Simulation summary

A (001) film of Nb₂Ta (≈10-Å-thick layer) was studied in HSE06, where its density of states within about 0.2 eV of the Fermi level equals 0.621 states/eV per atom. Within r2SCAN+SOC, the (001) face of CaInNSr [Cmcm] (t_film = 9.9 Å) is found to have a density of states within about 0.2 eV of the Fermi level of 0.428 states/eV per atom.